Computed values

AlGa5InAs7 (space group R3m), neutral As monovacancy (V_As) (site 5 of 7), vs. pure elements, 42 atoms/cell | GGA-PBEsol (remark: doubtful) | E_f: 1.5 eV
MgAu3Cu (space group C2/c), neutral Mg vacancy, 30-atom cell, from the pure elements | r²SCAN+SOC (remark: doubtful: it includes the strain energy of another functional's geometry) | E_f: 1.9 eV
AlZn4Au3Ca2 (space group P-4m2), neutral Al-on-Au antisite (Al_Au) (8-fold site), vs. pure elements, 30 atoms/cell | PET-MAD-S 1.6 (machine-learned potential) | E_f: 0.3 eV
Ga2In2Ca (space group I4/mmm), neutral In-on-Ga antisite (In_Ga), vs. pure elements, 25 atoms/cell | r²SCAN+D3(BJ)-ATM | E_f: 0.3 eV
Ge4Si11C (space group Cm), neutral C-on-Si antisite (site 11 of 11), 32-atom cell, from the pure elements | LDA (remark: doubtful: it includes the strain energy of another functional's geometry) | E_f: 1.7 eV
ordered Cd0.875Hg0.125S0.875Se0.125 (space group Cm), neutral S monovacancy (V_S) (site 4 of 5), vs. pure elements, 32 atoms/cell | HSE (remark: doubtful: it includes the strain energy of another functional's geometry) | E_f: 3.0 eV
AlGaNiO4 (space group Imma), neutral O monovacancy (V_O) (next to 1 Al, 1 Ga and 2 Ni), vs. pure elements, 28 atoms/cell | GGA-PBEsol (remark: not the ground state) | E_f: 4.2 eV
TiNa4O4 (space group P-1), neutral interstitial H (H_i), vs. pure elements, 36 atoms/cell | MACE-MPA-0+D3(BJ) (machine-learned potential) | E_f: 0.6 eV
Hf2TaSSe5, neutral Hf vacancy (next to 2 S and 4 Se) in a sheet, 27-atom cell, from the pure elements | SevenNet-0 (machine-learned potential) | E_f: 4.5 eV
Al3Ga3NAs5 (space group Pm), neutral As monovacancy (V_As) (site 4 of 5), vs. pure elements, 24 atoms/cell | optB88-vdW (remark: doubtful: it includes the strain energy of another functional's geometry) | E_f: 2.1 eV
TiTa (space group P4/mmm), neutral Ta vacancy (14-fold site), 32-atom cell, Ti-rich | r²SCAN | E_f: 2.1 eV
ordered Ta1.5Nb1.5Pt (space group R32), neutral Nb monovacancy (V_Nb), vs. pure elements, 32 atoms/cell | PET-OMat-S (machine-learned potential) | E_f: 2.7 eV
Al8Ir4V3 (space group Pm-3m), neutral vanadium monovacancy (v_V), vs. pure elements, 30 atoms/cell | GGA-PBEsol | E_f: 0.0 eV
UAuCu4 (space group F-43m), neutral Cu-on-U antisite, 24-atom cell, from the pure elements | LDA (remark: not the ground state) | E_f: 0.7 eV
ordered PtS0.5Se1.5, neutral Pt-on-Se antisite (Pt_Se) (site 1 of 2) in a sheet, vs. pure elements, 24 atoms/cell | TM (remark: doubtful: it includes the strain energy of another functional's geometry) | E_f: 2.4 eV
ordered Cd0.5Zn0.5Se0.5Te0.5 (space group I212121), neutral native Te interstitial (Te_i), vs. pure elements, 32 atoms/cell | r²SCAN | E_f: 2.1 eV
Ag2SnSbTe4 (space group P2/m), neutral Ag vacancy (site 1 of 2), 32-atom cell, from the pure elements | r²SCAN | E_f: 0.1 eV
VKS2O8 (space group C2/m), neutral interstitial Cu (Cu_i), vs. pure elements, 36 atoms/cell | SOGGA (remark: doubtful: it includes the strain energy of another functional's geometry) | E_f: 2.4 eV
ZnIr3Hf4 (space group I4/mmm), neutral Ir-on-Zn antisite (Ir_Zn), vs. pure elements, 32 atoms/cell | GGA-PBEsol | E_f: -1.0 eV
BaLaTi2O5 (space group P4/mmm), neutral La interstitial, 36-atom cell, from the pure elements | GGA-PBEsol | E_f: 7.8 eV
Y2Pd4ZnSi3 (space group P-4m2), neutral Pd vacancy (site 1 of 3), 30-atom cell, from the pure elements | GGA-PBEsol | E_f: 2.3 eV
NiMo7 (space group Im-3m), neutral Ni monovacancy (V_Ni), supercell size: 32 atoms, chemical potential limit: Mo-rich | HSE (remark: doubtful: it includes the strain energy of another functional's geometry) | E_f: 3.7 eV
ZnMgSiO4 (space group Pmc21), neutral Zn-on-Mg antisite (Zn_Mg), vs. pure elements, 28 atoms/cell | r²SCAN | E_f: 2.9 eV
SnNbTa (space group I4mm), neutral Nb monovacancy (V_Nb), vs. pure elements, 27 atoms/cell | r²SCAN | E_f: 2.5 eV
AlNb4GeC2 (space group P-6m2), neutral Nb monovacancy (V_Nb) (site 2 of 2), vs. pure elements, 32 atoms/cell | r²SCAN | E_f: 4.1 eV
TiNbMo14 (space group Cmmm), neutral Nb-on-Mo antisite (site 3 of 6), 32-atom cell, from the pure elements | r²SCAN | E_f: 0.0 eV
Si4C (space group C2/m), neutral Si vacancy (site 3 of 4), 30-atom cell, Si-rich | WC (remark: doubtful: it includes the strain energy of another functional's geometry) | E_f: 0.7 eV
PdTe2 (space group Pnma), neutral interstitial C (C_i), supercell size: 24 atoms, chemical potential limit: Te-rich | optB86b-vdW (remark: doubtful: it includes the strain energy of another functional's geometry) | E_f: 3.7 eV
HfTiSe3Te (space group Pm), neutral Se vacancy (site 2 of 3), 24-atom cell, from the pure elements | rVV10 | E_f: 2.6 eV
WTaSi (space group Pnma), neutral W monovacancy (V_W), vs. pure elements, 24 atoms/cell | HSE (remark: doubtful: it includes the strain energy of another functional's geometry) | E_f: 0.9 eV
Cu4ZrMg (space group F-43m), neutral Mg monovacancy (V_Mg), vs. pure elements, 24 atoms/cell | GGA-PBEsol | E_f: 1.7 eV
ScAlCl6 (space group R3), neutral Cl vacancy (site 2 of 2), 32-atom cell, from the pure elements | MACE-MPA-0+D3(BJ) (machine-learned potential) | E_f: 2.9 eV